Calculated properties

formula & case & functional & remark & distance of the departing nitrogen atom from the attacked tantalum atom [angstrom] & Ta(attacked)–Br(molecule) distance [angstrom] & distance of the transferred hydrogen atom from the molecule's bromine atom [angstrom] & d(N_leaving–H_transferred) [angstrom] \\
\hline
amorphous-phase Ta$_{3}$N$_{5}$ & reaction Ta-N + HBr → Ta-Br + H-N of one molecule with one Ta-N bond, in the product structure for one 1.93 Å bond of the attacked TaN6 unit, selected for low transition-state energy, the leaving N bridging 2 Ta at an angle of 145° & r2SCAN+rVV10 & a learned potential made the glass; other bonds change too; the molecule falls apart with no barrier; the attacked bond doesn't fully break & 2.20 & 2.68 & 2.31 & 1.04 \\